{"compound": "rutile GeO2", "space_group": "P42/mnm", "system": "Fe on Ge's site, net spin 4 μB at charge 0 and 5 μB at charge -1, in a metastable form at charge 0", "method": "r²SCAN + one-dimensional multiphonon theory with HSE06 coupling", "remark": "a lower electronic state was found; other routes probably dominate; such values missed their lab check badly, and real capture can be far faster", "σn(T = 300 K) for direct multiphonon capture of an electron at a defect of charge 0 [cm²]": 8.8e-22, "hole-capture cross section of the -1 charge state at room temperature, direct multiphonon process [cm²]": 3.4e-21}
{"compound": "wurtzite gallium(III) nitride", "space_group": "P6₃mc", "system": "Li atom occupying a Ga lattice site neighboring a P atom occupying a N lattice site, charge -1, spin 1/2, about C3v symmetry, nucleus: Ga with 4 N at 1.89 to 1.97 Å, 3.62 Å from the atom with the most spin, mean of 6 alike", "method": "DD-PBE0 on HSE06 geometries", "remark": "the isotropic part lacks core polarization", "⁶⁹Ga isotropic hyperfine coupling [MHz]": -13.1, "axial hyperfine coupling constant b of ⁶⁹Ga (with A∥ = a + 2b) [MHz]": 0.25}
{"compound": "amorphous ternary oxide containing indium and zinc in a mole ratio of 1 to 3", "system": "Zn atom (bonded to 5 O; 2.45 Å from the defect) at two interstitial H from a split H2 (charge 0; as one H on metal and a hydroxyl; the metals nearest to either H are Zn at 1.6 Å, Zn at 1.7 Å, Zn at 2.5 Å, Zn at 2.5 Å and In at 2.7 Å)", "method": "LAK on r²SCAN geometries", "remark": "such values missed their lab check; a learned potential made the glass; includes a lasting rearrangement of the glass", "⁶⁷Zn quadrupolar coupling constant C_Q [MHz]": 13.5}
{"compound": "cubic Y2O3", "space_group": "Ia-3", "system": "Ge on Y's site, charge 0, spin 1/2, on the Y site with 6 O at a mean 2.28 Å, about C3 symmetry, nucleus: Y with 6 O at 2.18 to 2.36 Å, 4.22 Å from the atom with the most spin, mean of 3 alike", "method": "HSE", "remark": "this charge is never the stable one", "site spin magnetisation (Voronoi-cell integration) [electrons]": 0.000}
{"compound": "decomposition of Rh(CH₂CHCH₂)(CO)₂* to Rh(CH₂CHCH₂)(CO)* + CO* on Al(CH₃)-covered Al/Rh-terminated RhAl(110) at 4.0 Al(CH₃)/nm²", "system": "1.01 nm² cell", "method": "r²SCAN+rVV10//rev-vdW-DF2", "remark": "the same calculation in rev-vdW-DF2 missed its lab check on clean surfaces' barriers; an adsorbed state may be short-lived", "activation barrier relative to the adsorbed reactant [eV]": 0.15}
{"compound": "zinc-blende gallium(III) phosphide", "space_group": "F4̄3m", "system": "Sb atom occupying a Ga lattice site, charge -1, spin 1/2, about C3v symmetry, nucleus: Sb with 3 P at 2.59 Å, part of the defect and with the most spin", "method": "HSE", "remark": "the isotropic part lacks core polarization", "¹²¹Sb principal hyperfine coupling constant of smallest magnitude [MHz]": 2320, "intermediate-magnitude principal value of the ¹²¹Sb hyperfine tensor [MHz]": 2320, "¹²¹Sb principal hyperfine coupling constant of largest magnitude [MHz]": 3099}
{"compound": "Ti diffusion along the coincidence interface of Ir(111) with Ti-terminated TiN(111)", "system": "matched at 16:13 surface cells, rotated by 13.9°, TiN strained by 0.8% and 0.8%", "method": "r²SCAN", "remark": "this method missed its lab check; an idealized interface; metastable, as the host can rebuild around the defect", "segregation energy relative to the most stable site in bulk Ir (negative = favourable) [eV]": 0.18}
{"compound": "silicon-rich hydrogenated amorphous silicon nitride (SiN:H) with 13% H (modelled as Si52N56H16)", "system": "one H2 molecule, at one cell's bottleneck, in a ring of 7 Si and 6 N atoms, centred 1.87 Å from the nearest atom of the undisturbed glass, closest contact H to Si 1.97 Å", "method": "PBE0-D3(BJ) on r²SCAN+rVV10 geometries", "remark": "not checked against measurements; the glass is a bond-switching model", "gas permeation barrier, taken as the maximum insertion energy along the easiest path through the glass with respect to the free gas [eV]": 1.43, "diffusion activation energy ED (maximum along the most favourable pathway through the glass, measured from the most stable site) [eV]": 1.48}
{"compound": "monoclinic zirconium oxide", "system": "O interstitial, net spin 1 μB at charge +1 and 0 μB at charge 0", "method": "DD-r²SCAN", "remark": "one charge is never the lowest (negative U)", "mass-weighted displacement ΔQ between charge states +1 and 0 [amu^½ Å]": 5.69, "peak atomic displacement for the +1/0 charge-state pair [angstrom]": 0.86}
{"compound": "homogeneous gas-phase protolytic reaction between In(NH₂)₂Cl and NH₃ producing In(NH₂)₃ and HCl", "method": "collision-limit rate theory on CCSD(T)//ωB97X-D3(BJ)", "remark": "the same calculation in ωB97M-V missed its lab check on rates; no saddle was found, and the real rate may be far lower", "upper-bound log₁₀[k∞(100 °C)/(cm³ molec⁻¹ s⁻¹)]": -25.0, "upper-bound log₁₀[k∞(200 °C)/(cm³ molec⁻¹ s⁻¹)]": -21.7, "upper-bound log₁₀[k∞(300 °C)/(cm³ molec⁻¹ s⁻¹)]": -19.5, "upper-bound log₁₀[k∞(400 °C)/(cm³ molec⁻¹ s⁻¹)]": -17.9}
{"compound": "TiO₂ in the amorphous state", "system": "one N2 molecule, at one cell's bottleneck, centred 1.57 Å from the nearest atom of the undisturbed glass, closest contact N to O 2.17 Å", "method": "r²SCAN+rVV10", "remark": "a learned potential made the glass; bonds of the glass change; the gas only turns or shifts at the saddle; the barrier is only a lower bound for its path; a lower path may be missing", "hop length d over the migration barrier [angstrom]": 0.3, "max. net displacement of a matrix atom in the diffusion jump [angstrom]": 0.2, "barrier height of that single hop above the higher of its two minima, at coarser numerical settings [eV]": 0.46, "migration energy Em for that individual jump from its deeper side, computed with coarser settings [eV]": 0.71}
{"compound": "Zn_2 cluster on α-cristobalite SiO₂(101) with 4.9 single silanols per nm²", "system": "lowest form found, unreacted with the surface", "method": "GGA-PBEsol", "remark": "the same calculation in r2SCAN+rVV10 missed its lab check", "per-atom dissociation energy of the supported cluster into isolated adatoms [eV]": 0.07, "binding energy of one atom to the rest of the adsorbed cluster, relative to an isolated adatom (positive if bound) [eV]": 0.14, "excess energy per atom relative to the bulk metal [eV]": 1.45, "Eb = (E_slab + n E_atom − E_cluster/slab)/n [eV]": 0.14}